First-principles data

Crystal, System, Functional, Remark, Segregation energy from the film's middle (negative if favorable) [eV per Ti]
free-standing (111) slab of monoclinic (P21/c) ZrO2 with 6 cation layers, "no adsorbates, 1 Ti_Zr per 49 Å² supercell, dopants in the outermost cation plane", LDA on r²SCAN+rVV10 geometries, the same calculation in r2SCAN+rVV10 missed its lab check, -0.318